r²SCAN+rVV10 run on C20H32Ag2N6O6P2 (space group P-1) finished: m_e* at 8° from a = 3.3 m_0, electron effective mass at 15° from the normal to the ac plane = 15 m_0
r²SCAN+rVV10 run on AlSe2 (space group C2/m) finished: m_e* (33° from [101]) = 0.19 m_0, electron effective mass along b = 0.47 m_0, m_e* (14° from [10−1]) = 0.53 m_0